Calculated properties

According to r²SCAN, an O atom (bonded to 1 In and 2 Ga; 3.24 Å from the defect) at an O vacancy (charge 0; the missing O was bonded to 2 In and 2 Ga; nearest metals Ga at 1.8 Å, In at 1.9 Å, Ga at 2.4 Å, In at 2.6 Å and Ga at 3.4 Å) in amorphous InGaZnO4 of low density (5.53 g/cm³) (remark: such values missed their lab check; a learned potential made the glass) has a ¹⁷O quadrupolar coupling constant C_Q of 6.07 MHz and an EFG asymmetry parameter η of 0.22.

According to GGA-PBEsol, the band of the O-H stretch of OH bonded to Hf (the lower in wavenumber of 2 such; one mode per cell) at the reacting site after the step O-HfCl2(OH)* + H2O → O-HfCl(OH)2* + HCl (earlier: HfCl4 binds at O-H and loses Cl as HCl, then H2O replaces the grafted group's Cl with OH, releasing HCl) on α-cristobalite SiO2(101) with 4.9 single silanols per nm² (1.6 nm² cell) (remark: not checked against measurements; the product may have lower forms) has an absolute IR intensity A per cell (E-field perpendicular to the surface) of 23 km/mol.

At the RPBE//rev-vdW-DF2 level, the reaction Hf(N(CH3)2)3Cp(NH)* → Hf(N(CH3)2)2Cp(NH)* + N(CH3)2* on Hf/N-terminated HfN(100) shows an activation barrier relative to the adsorbed reactant of 0.36 eV.

At the transition-state theory on r2SCAN+rVV10 level, the reaction Si-O + CH3OH → Si-OCH3 + H-O of one molecule with one Si-O bond in HfSiO4 in non-crystalline form (at one Si–O–Hf linkage of 103° chosen for a low-energy product, scissile bond 1.59 Å, 4 O around the attacked Si, 1 Si and 1 Hf around the leaving O) (remark: not checked against measurements; a learned potential made the glass; other bonds change too; the search is unsure in glasses with a metal; includes the molecule's move from another atom, where it may react more easily; leaves out any barrier to the bond's final parting; no tunnelling or back reaction) shows a log10 of the first-order rate constant in s⁻¹ at 400 °C for a molecule adjacent to the bond of 10.0 and a log10 of the first-order rate constant in s⁻¹ at 900 °C for a molecule adjacent to the bond of 11.5.

At the RPBE//rev-vdW-DF2 level, the reaction COOH* → CO* + OH* on Si/Ti-terminated Ti5Si3(0001) (remark: not checked against measurements; the program warned about an electronic state) shows an energy change of the surface reaction, each species adsorbed on its own of -2.03 eV.

At the HSE06 ΔSCF level, an O atom (bonded to 2 Si at 1.62 Å with an angle of 175°; 4.9 Å from the defect's centre; 0.5 Å into the amorphous Si4O5N2 from the interface) at an O vacancy (charge 0; 4.7 Å into the amorphous Si4O5N2 from the interface) in a stack of Si4O5N2-covered Si(001) (remark: atoms' shifts narrowly missed their lab check; one small model of the interface) shows a defect-induced shift in the O 1s binding energy of the same atom of -0.08 eV.

According to r²SCAN, the Si_As-H_i complex in cubic BAs (charge 0, Cs symmetry, local vibrational mode: the 5th highest of 9, mostly of atoms other than the defect's H and Si) (remark: may lie within the host's longitudinal optical band) has a harmonic frequency ω of 750 cm-1 and a harmonic frequency with ¹⁰B replacing one ¹¹B atom 2.00 Å from the defect's Si of 759 cm-1.

At the ωB97M-V//ωB97X-D3(BJ) level, the bimolecular gas-phase exchange MoCl5 + Al(C2H5)3 → Mo(C2H5)Cl4 + Al(C2H5)2Cl (remark: not checked against measurements) shows a ΔHr(T = 298 K) of -123.6 kJ/mol, a reaction free energy ΔG at 100 °C and 1 bar of -122.1 kJ/mol, a reaction free energy ΔG at 200 °C and 1 bar of -122.2 kJ/mol, a reaction free energy ΔG at 300 °C and 1 bar of -122.3 kJ/mol and a reaction free energy ΔG at 400 °C and 1 bar of -122.6 kJ/mol.

At the r2SCAN ΔSCF on r2SCAN+rVV10 geometries level, a Si atom (bonded to H and 3 N) of intact adsorbed SiH(NMe2)3 on bare Ge(100) p(2×2) surface with tilted dimers (areal coverage of 0.78 per square nanometer) (remark: its lab check passed, but had no case like this) shows a Si 2p3/2 BE (vs. E_vac of the adsorbate-free surface, one-point calibration to experiment) of 107.44 eV.

According to RPBE//rev-vdW-DF2, CH3CH2CH on Al/Cu-terminated θ-CuAl2(101) (remark: the same calculation in rev-vdW-DF2 missed its lab check) has a ΔE_form (ref. CH4(g) and H2(g)) of 3.17 eV.

At the HISS level, substitutional C on an O site with added F near the amorphous HfO2/amorphous InGaZnO4 interface (in the amorphous InGaZnO4, 6.1 Å away from interface 1) (remark: one site in one model; includes a wider rearrangement of the stack; an unsure charge correction; not checked against measurements) shows a binding energy of F relative to a free F atom (positive if bound), charge state +4 before and after binding of 0.93 eV, a binding energy of F relative to a free F atom (positive if bound), Fermi level at the VBM of amorphous InGaZnO4 of 1.04 eV, a F binding energy with EF at midgap of a-InGaZnO4 (free-atom reference, positive = bound) of 2.82 eV and an E_bind of F (isolated-atom reference, positive = stable against loss of the atom), EF at the amorphous InGaZnO4 CBM of 4.60 eV.

According to optB86b-vdW on r2SCAN geometries, an Os_Zr center in ZrN in Fm-3m, No. 225 (remark: not checked against measurements) has a solution energy of Os relative to bulk Os and bulk Zr of 6.03 eV.

At the r²SCAN level, an O atom (neighbours Ga at 1.82 Å (which has 3 O), In at 2.15 Å (5 O), In at 2.20 Å (6 O); 3.65 Å from the defect) at an O vacancy holding one H (charge 0; as H on metal; the missing O was bonded to 1 In, 1 Ga and 2 Zn; nearest metals Zn at 1.9 Å, Ga at 1.9 Å, Zn at 2.4 Å, In at 2.4 Å and Ga at 2.6 Å) in amorphous indium gallium zinc oxide with an atomic ratio of In:Ga:Zn = 3:2:1 (remark: not checked against measurements; a learned potential made the glass; this form is never the stable one in HSE06) shows a ¹⁷O Fermi contact term of -27.2 MHz, a ¹⁷O hyperfine coupling Axx (smallest-magnitude principal value) of -14.5 MHz, an intermediate-magnitude principal component of the oxygen-17 hyperfine interaction of -14.5 MHz and an oxygen-17 principal hyperfine parameter A of largest magnitude of -52.5 MHz.

According to HISS, the F_O-H_i complex in ordered Hf0.5Zr0.5O2 in Pc, No. 7 (on the O sublattice with 1 Hf and 2 Zr neighbours, average bond length 2.11 Å, total magnetization 0 μB for q = +2 and 1 μB for q = +1) (remark: one charge is never the lowest (negative U); the pair isn't bound at some charges) has a mass-weighted atomic displacement between the relaxed +2 and +1 charge states of 1.76 amu^½ Å and a largest atomic displacement between the +2 and +1 charge states of 0.16 Å.

According to rev-vdW-DF2, an ordered monolayer of the carboxylic acid C9H18O2 (R-COOH → RCOO* + ½ H2, R = octyl) on clean β-Mo2N-structure W2N(001), tetragonal phase (packing density 5.46 molecules/nm², 1 per supercell) (remark: this kind of calculation missed its lab check; such tilts were far too large) has an inclination of the molecular tails to the surface normal of 24 degrees.

According to HSE, the Ag_Zn-v_Zn complex in wurtzite ZnO in P63mc, No. 186 (total magnetic moment 1 μB for q = -2 and 0 μB for q = -3) (remark: the pair isn't bound at some charges; such barriers missed their lab check, and real ones can be far lower) has a classical electron trapping barrier from configuration-coordinate potential energy curves, defect charge -2 before capture of 0.20 eV, a non-radiative electron-capture barrier by Marcus theory, starting from charge state -2 of 0.16 eV and an Eb (Marcus), hole capture, q = -3 of 0.47 eV.

According to LAK ΔSCF on r2SCAN geometries, a Zn atom (neighbours O at 1.99, 2.06 and 2.07 Å; H at 1.64 Å; nearest metal In at 2.90 Å; 1.64 Å from the defect) at an O vacancy with one H 2.7 Å away (charge -1; as H on metal; the missing O was bonded to 1 In, 1 Ga and 1 Zn; the metals nearest to the vacant site are Ga at 1.6 Å, Zn at 1.7 Å, In at 2.3 Å, Zn at 3.2 Å and Zn at 3.7 Å) in amorphous indium gallium zinc oxide with an atomic ratio of In:Ga:Zn = 5:1:6 (remark: not checked against measurements; a learned potential made the glass; it may ionize in a larger cell; metals trap two of the electrons, and in HSE06 such forms are almost never as stable as charge +1; without the cell's charged background, about 0.2 eV higher per unit of positive charge) has a Zn 2p core-level binding energy shift relative to the Zn average in the defect-free film of -0.14 eV.

According to G0W0@ωB97X-D3(BJ)//ωB97X-D3(BJ), gaseous Mo(CO)2(PH3) (name: dicarbonyl(phosphine)molybdenum) (remark: not checked against measurements) has a binding energy of occupied level 1, counted from the highest, with levels of like energy grouped of 7.2 eV, a binding energy of occupied level 2, counted from the highest, with levels of like energy grouped of 7.3 eV, a binding energy of occupied level 3, counted from the highest, with levels of like energy grouped of 7.6 eV, a binding energy of occupied level 4, counted from the highest, with levels of like energy grouped of 11.5 eV, a binding energy of occupied level 5, counted from the highest, with levels of like energy grouped of 13.5 eV and a binding energy of occupied level 6, counted from the highest, with levels of like energy grouped of 13.7 eV.

At the r2SCAN + transition-state theory with a kT/h prefactor level, an oxygen vacancy close to the interface between SiO2 and the polar faces of 4H-SiC (model 3) (0.6 Å into the amorphous SiO2 from interface 2, the C face, (000-1), of 4H-SiC against SiO2, total charge 0, reaction: Si-C + H2 → Si-H + H-C) (remark: one path at one site in one model; may include a change elsewhere in the stack; not checked against measurements) shows a log10 of the forward rate constant (s⁻¹) from the ZPE-corrected barrier at 125 °C of -22.9, a log10 of the forward rate constant (s⁻¹) from the ZPE-corrected barrier at 400 °C of -8.0, a log10 k_−1 (k_−1 in s⁻¹, reverse step, ZPE-corrected) at 125 °C of -14.1 and a log10 k_−1 (k_−1 in s⁻¹, reverse step, ZPE-corrected) at 400 °C of -2.8.

At the r²SCAN level, an O atom (bonded to 1 In and 2 Ga; to 2 In and 2 Ga without the defect; 2.17 Å from the defect) at an O vacancy (charge 0; the missing O was bonded to 2 In and 2 Ga; nearest metals In at 1.9 Å, Ga at 1.9 Å, Ga at 2.4 Å, In at 2.4 Å and In at 3.6 Å) in amorphous indium gallium zinc oxide with an atomic ratio of In:Ga:Zn = 2:3:1 (remark: not checked against measurements; a learned potential made the glass; with the core hole its sign may differ) shows an initial-state O 1s binding energy relative to the average for oxygen in the defect-free film of -0.28 eV and a defect-induced initial-state shift in the O 1s binding energy of the same atom of 0.18 eV.

According to PBEsol on rescaled r2SCAN geometries, a C_i center in WN in Pm-3m, No. 221 (lowest-energy site, C coordinated by 6 W, relative to C in diamond) (remark: not checked against measurements) has a solution energy without ZPE correction of 0.19 eV.

At the r²SCAN level, an O atom (bonded to 2 In and 2 Zn; to 2 In and 1 Zn without the defect; 2.98 Å from the defect) at an O vacancy with one H 3.2 Å away (charge -1; as H on metal; the missing O was bonded to 1 In, 1 Ga and 2 Zn; the metals nearest to the vacant site are Ga at 1.5 Å, In at 1.9 Å, Zn at 2.2 Å, In at 3.0 Å and In at 3.6 Å) in amorphous indium gallium zinc oxide with an atomic ratio of In:Ga:Zn = 2:1:2 (remark: such values missed their lab check; a learned potential made the glass; metals trap two of the electrons, and in HSE06 such forms are almost never as stable as charge +1) shows a ¹⁷O quadrupolar coupling constant C_Q of -2.54 MHz and an EFG asymmetry parameter η of 0.15.

According to r²SCAN, an In atom (bonded to 5 O; to 6 O without the defect; 2.62 Å from the defect) at two interstitial H from a split H2 (charge 0; as one H on metal and a hydroxyl; the metals nearest to either H are Zn at 1.6 Å, Zn at 2.5 Å, In at 2.6 Å, In at 2.6 Å and In at 2.8 Å) in amorphous indium gallium zinc oxide with an atomic ratio of In:Ga:Zn = 1:1:2 (remark: not checked against measurements; a learned potential made the glass; with the core hole its sign may differ) has an initial-state In 1s binding energy relative to the average for indium in the defect-free film of 0.10 eV and a defect-induced initial-state shift in the In 1s binding energy of the same atom of 0.28 eV.

According to r2SCAN ΔSCF, the O atom (of those within 4 Å) whose 1s level changes most at interstitial H (charge -1) in amorphous oxide of Ga and Zn in the atomic ratio 2:1 (remark: not checked against measurements; a learned potential made the glass; some sites include a lasting rearrangement of the glass; most sites probably have a lower form) has an O 1s XPS BE shift variability between sites (1 SD, n = 32) of 0.43 eV.